Calculated properties

When Hf3GeO8 (I-42m) is calculated with r2SCAN's bands fitted to HSE06's (with spin-orbit coupling), the band gap of the bands used, in HSE06 with spin-orbit coupling is 6.36 eV. When Ba3(AsO4)2 (R-3m, no. 166) is calculated with r2SCAN's bands fitted to HSE06's (with spin-orbit coupling), the band gap of the bands used, in HSE06 with spin-orbit coupling is 6.31 eV.